Compound	Symmetry	System	Method	Remark	Result
trigonal C6K2N6Pt	P-31m, no. 162	B atom occupying a C lattice site, 1 out of 18	DFT-PBEsol	-	total magnetization of the cell 1 Bohr magnetons; highest spin moment of any atom 0.383 Bohr magnetons
orthorhombic KNaPtTe2	Cmc21, no. 36	Br atom occupying a Te lattice site (7-fold site), 1 out of 12	DFT-r2SCAN	-	total magnetization of the cell 1 Bohr magnetons; highest spin moment of any atom 0.215 Bohr magnetons
triclinic CdTe2Zn	P1, no. 1	Mn atom occupying a Zn lattice site (site 3 of 4), 1 out of 8	WC	-	total magnetization of the cell 4.999 Bohr magnetons; highest spin moment of any atom 4.170 Bohr magnetons
rhombohedral Ag2B2MnO6	R-3, no. 148	Ge atom occupying a B lattice site, 1 out of 8	DFT-r2SCAN	-	total magnetization of the cell 13 Bohr magnetons
orthorhombic SeV	Cmcm, no. 63	Cu atom occupying a vanadium lattice site, 1 out of 16	DFT-PBEsol	doubtful: the moment doesn't fit the electron count, so bands are partly filled on this k-mesh	total magnetization of the cell 2.582 Bohr magnetons; highest spin moment of any atom 2.054 Bohr magnetons
tetragonal Al3Co3Ta2	P-4m2, no. 115	Cu atom occupying a Co lattice site (next to 4 Al, 4 Co and 4 Ta), 1 out of 12	DFT-r2SCAN	doubtful	total magnetization of the cell 17.87 Bohr magnetons
ferroelectric LiNbO3	R3c	Ca substituting for Nb, 1 in 8	GAM	-	total magnetization of the cell 2.999 Bohr magnetons; highest spin moment of any atom 0.670 Bohr magnetons
HfZr2SnS8	P3m1	Br substituting for S (site 1 of 8), 1 in 24	revTPSS	doubtful: the moment doesn't fit the electron count, so bands are partly filled on this k-mesh	total magnetization of the cell 0.623 Bohr magnetons; highest spin moment of any atom 0.056 Bohr magnetons
SrCu2O4	I41/a	Ni substituting for Cu, 1 in 8	DFT-PBEsol	-	total magnetization of the cell 1 Bohr magnetons; highest spin moment of any atom 0.599 Bohr magnetons
cubic C7GeSi8	F-43m, no. 216	neutral native C interstitial, simulation box of 64 atoms	r2SCAN+rVV10	-	total magnetization of the cell 2.01 Bohr magnetons; highest spin moment of any atom 0.313 Bohr magnetons
M-YTaO4	C2/c	Nb substituting for Y, 1 in 4	DFT (LDA)	-	total magnetization of the cell 1.998 Bohr magnetons; highest spin moment of any atom 1.354 Bohr magnetons
MgCdZnSe3	P3m1	In substituting for Zn (site 2 of 2), 1 in 6	r2SCAN+D3(BJ)	doubtful: the moment doesn't fit the electron count, so bands are partly filled on this k-mesh	total magnetization of the cell 0.778 Bohr magnetons; highest spin moment of any atom 0.188 Bohr magnetons